DFT results

[r²SCAN on r²SCAN+rVV10 geometries] Ge(100)-(2×1), with one Cl on each dimer atom, Ru atom (in O4Ru; bonded to 4 O) of reacted RuO4 (inserted into a surface bond), coverage 0.78 per nm² (remark: other products may be lower): initial-state Bader charge of Ru (no core hole) = 1.50 e